DFT results

crystal	theory	remark	TS Ti···N distance (bond cleavage) [angstrom]	modulus of the imaginary harmonic frequency of the transition structure on a rigid slab [cm^-1]	transition-state net Bader charge of the adsorbate [e]	zero-point energy correction to the forward activation energy [eV]
reaction Ti(N(CH3)2)2(NH2)(Cp)* → Ti(N(CH3)2)(NH2)(Cp)* + N(CH3)2* on N/Ti-terminated TiN(100)	rev-vdW-DF2	the barrier may be too low, as DFT didn't follow the whole path	2.87	71	-0.63	0.01